Computed values

At the LAK on r2SCAN geometries level, a Ga atom (neighbours O at 1.81, 1.91 and 1.92 Å; nearest metal Zn at 2.75 Å; 1.82 Å from the defect) with the most spin in its sphere at an O vacancy (charge +1; the missing O was bonded to 2 Ga and 1 Zn; nearest metals Ga at 1.8 Å, Ga at 1.8 Å, Zn at 2.1 Å, Zn at 2.9 Å and Zn at 3.6 Å) in reduced-density amorphous InGaZnO4 (ρ = 5.24 g cm⁻³) (remark: a learned potential made the glass; the structure isn't a minimum in HSE06; this form is never the stable one in HSE06) shows an integrated s spin density within the atom's PAW sphere of 0.132 electrons, an atomic p spin population (PAW sphere) of 0.120 electrons and a d spin density integrated over the atom's PAW sphere of 0.002 electrons.
At the LAK on r2SCAN geometries level, a Zn atom (neighbours O at 1.92, 1.93, 2.13 and 2.18 Å; nearest metal Zn at 2.86 Å; 2.14 Å from the defect) at an O vacancy (charge +1; the missing O was bonded to 1 Ga and 3 Zn; nearest metals Ga at 1.8 Å, Zn at 1.9 Å, Zn at 2.1 Å, Zn at 2.6 Å and Ga at 3.1 Å) in non-crystalline In–Ga–Zn oxide with [In]:[Ga]:[Zn] = 1:3:6 (remark: a learned potential made the glass; this form is never the stable one in HSE06) shows an integrated s spin density within the atom's PAW sphere of 0.006 electrons, an atomic p spin population (PAW sphere) of 0.004 electrons and a d spin density integrated over the atom's PAW sphere of 0.005 electrons.
At the LAK on r2SCAN geometries level, a Ga atom (neighbours O at 1.89, 1.91, 1.92, 1.97 and 2.07 Å; nearest metal Ga at 2.86 Å; 4.48 Å from the defect) at an O vacancy (charge +1; the missing O was bonded to 3 Ga; nearest metals Ga at 1.8 Å, Ga at 2.1 Å, Ga at 3.0 Å, Ga at 3.2 Å and Ga at 3.3 Å) in glassy Ga2O3 (remark: a learned potential made the glass; this form is never the stable one in HSE06) shows an integrated s spin density within the atom's PAW sphere of 0.001 electrons, an atomic p spin population (PAW sphere) of 0.001 electrons and a d spin density integrated over the atom's PAW sphere of 0.000 electrons.
According to r2SCAN meta-GGA, an In atom (neighbours O at 2.13, 2.16, 2.20, 2.21, 2.23 and 2.36 Å; nearest metal Ga at 3.16 Å; 2.63 Å from the defect) at interstitial H (charge 0; as H on metal; nearest metals Ga at 1.9 Å, In at 2.4 Å, In at 2.5 Å, In at 2.6 Å and Ga at 2.9 Å) in non-crystalline In–Ga–Zn oxide with [In]:[Ga]:[Zn] = 3:2:1 (remark: a learned potential made the glass; this form is never the stable one in HSE06) has an integrated s spin density within the atom's PAW sphere of -0.002 electrons, an atomic p spin population (PAW sphere) of -0.003 electrons and a d spin density integrated over the atom's PAW sphere of -0.001 electrons.